Computed values

When SiH on HfNBr is calculated with r2SCAN+rVV10 with HSE06 band edges (remark: this method failed a lab check: barrier for holes), the hole barrier from HfNBr into SiH is -1.44 eV.
We ran r2SCAN+rVV10 with HSE06 band edges on PbFI/ZrNBr bilayer (remark: this method failed a lab check: barrier for holes) and found that its hole barrier from ZrNBr into PbFI is -0.0462 eV.
We ran r2SCAN+rVV10 with HSE06 band edges on In2Se3-oct/SnSe2 bilayer (remark: this method failed a lab check: barrier for holes) and found that its hole barrier from SnSe2 into In2Se3-oct is 0.376 eV.
We ran r2SCAN+rVV10 with HSE06 band edges on MoSe2/WS2 bilayer (remark: this method failed a lab check: barrier for holes) and found that its hole barrier from WS2 into MoSe2 is -0.224 eV.